Simulation summary

AuVS₂ (space group R3̄m), at a pressure of 15 GPa by DFT-r2SCAN → D(E) averaged from about 0.2 eV below to about 0.2 eV above EF 0.384 states/eV per atom, Fermi velocity averaged over the Fermi surface 4.135 10⁵ m/s